barium aluminum niobate (Ba2AlNbO6) [Fm-3m] by HSE06 hybrid DFT → calculated electronic band gap 4.5 eV
thorium nitride chloride (ThNCl) [P4/nmm], temperature: 300 by r2SCAN+rVV10 → largest principal value of the r2SCAN BTE lattice thermal conductivity tensor at room temperature 12.75 W/m-K, minimum over directions of the lattice thermal conductivity κl at room temperature from r2SCAN Boltzmann transport 2.42 W/m-K, r2SCAN Boltzmann-transport lattice thermal conductivity anisotropy (highest/lowest direction) at room temperature 5.28, isotope-pure κph at room temperature, averaged over directions (BTE, r2SCAN) 9.40 W/m-K, mean relative spectral width of the phonon modes at room temperature from Boltzmann transport theory at the r²SCAN level 1.4 %, mean free path above which phonons carry half of the heat at room temperature (Boltzmann transport, r²SCAN) 18.6 nm
KBaVO4 [Pnma] by r2SCAN meta-GGA → electronic dielectric constant 3.19, frequency of the lowest-lying optical mode -7 cm-1, maximum zone-center phonon frequency with LO-TO splitting 910 cm-1
Zn3SiAs2Te2 [C2] by r2SCAN+rVV10 → mass per unit volume 5.31 g/cm³, E_compound − E_competing phases 81 meV atom⁻¹, E_coh per atom 2.94 eV per atom